Simulation summary

gas-phase ion-pair formation e⁻ + GaMe2(NEt2) → GaMe2⁻ + NEt2⁺ (rearranged) + e⁻
functional: B2GP-PLYP-D3(BJ)//ωB97X-D3(BJ)
remark: not checked against measurements
minimum energy thermochemically required for the reaction at 0 K: 7.60 eV

model 2 of the a-SiO$_{2}$/a-InGaZnO$_{4}$ interface with a nearby O vacancy and added H, 1.3 Å into the amorphous InGaZnO4 from interface 2
functional: HISS
remark: one site in one model; a lower structure may be missing; the passivant doesn't stay bonded at the defect; its depth differs with its charge; not checked against measurements
energy released on binding a free H atom, with the Fermi level at the valence-band maximum of amorphous InGaZnO$_{4}$: 6.68 eV
binding energy of H relative to a free H atom (positive if bound), Fermi level at midgap of amorphous InGaZnO$_{4}$: 4.90 eV

van der Waals bilayer of WSSe in AbA BcB registry with the S sides of its two S-W-Se layers facing each other, sites lettered from the bottom, anions in capitals
functional: HSE06 on r²SCAN+rVV10 geometries
remark: not checked against measurements
valence band splitting at the K point (top two bands): 61 meV
mean on-site electrostatic potential of the top layer with respect to that of the bottom layer: -56.7 mV

gaseous Ir(MeCp)(C2H4)2⁺, doublet, cation of: bis(ethylene)(methylcyclopentadienyl)iridium
functional: ωB97X-D3(BJ)
q$_{Hirshfeld}$(Ir): 0.29 e
q$_{Hirshfeld}$(MeCp): 0.42 e
least positive Hirshfeld charge on one ethylene ligand: 0.13 e
most positive Hirshfeld charge on one ethylene ligand: 0.15 e
Hirshfeld spin population ρ$_{spin}$(Ir): 0.49
spin population on the MeCp fragment from Hirshfeld analysis: 0.26

clean GaAs(001)-β2(2×4), reaction Al(CH3)3(g) → Al(CH3)2* + CH3* (dissociative adsorption; Al(CH3)2 goes to the As atom and CH3 to the Ga atom) at a threefold atom at the trench's edge and the dimer atom that it bears (bare Ga and bare As), 2.55 nm² cell
functional: r²SCAN+rVV10
length of the newly formed Al-As bond in the product: 2.43 angstrom
length of the newly formed C-Ga bond in the product: 1.98 angstrom

gas-phase reaction Hf(NMe2)3(NEt2) → HfH(NMe2)3 + EtN=CHMe
functional: transition-state theory on ωB97M-V//PBE0-D3(BJ)
remark: not checked against measurements; the saddle lies below the separated products
log10[k∞(200 °C)/s⁻¹]: -4.6
log10[k∞(300 °C)/s⁻¹]: -1.5
log10[k∞(400 °C)/s⁻¹]: 0.7

asymmetric 61.9° grain boundary (1 -5 5)/(-7 -1 1) (Σ17) in CsCl-type RuAl
functional: r²SCAN
remark: a lower structure may exist
area-normalized excess volume: 0.39 angstrom
shortest Al–Al interatomic distance: 2.64 angstrom
shortest Al–Ru interatomic distance: 2.39 angstrom
shortest Ru–Ru interatomic distance: 2.29 angstrom

self-diffusion along the boundary of an hcp Ru (10$\bar{1}$1)[1$\bar{2}$10] symmetric tilt bicrystal
functional: RPBE
remark: the same calculation in r2SCAN missed its lab check
vacancy migration barrier along [1$\bar{2}$10] (Ru vacancy): 1.38 eV
vacancy migration barrier along [10$\bar{1}$$\bar{2}$] (Ru vacancy): 2.21 eV
migration energy of the Ru self-interstitial atom (SIA) in the [1$\bar{2}$10] direction: 0.85 eV